Simulation summary

Ti₂CN [I4₁/amd, #141], vanadium incorporated on the titanium sublattice, chemically ordered alloy; r2SCAN meta-GGA; Bader charge of V: 1.61 e; magnetic moment of V: 0.83 μB; relaxation volume: -1.7 Å³; shortest V-C distance: 2.05 Å; shortest V-N distance: 2.13 Å